According to r²SCAN+rVV10 on rescaled r²SCAN geometries, a Heᵢ center in TiC (space group Fm3̄m, cubic) (He kicks one C atom off its site and occupies it, He pressure of 1 bar, assuming no compound formation) (remark: not checked against measurements) has a common logarithm of the equilibrium He-to-host atom ratio in solid solution at 100 °C of -73.2, a common logarithm of the equilibrium He-to-host atom ratio in solid solution at 400 °C of -42.7 and a common logarithm of the equilibrium He-to-host atom ratio in solid solution at 800 °C of -28.5.